Simulation summary

Q: What does SevenNet-l3i5 (machine-learned potential) give for Mn6Mo2W (Fmmm, #69)?
A: The formation energy is 0.0 eV/atom.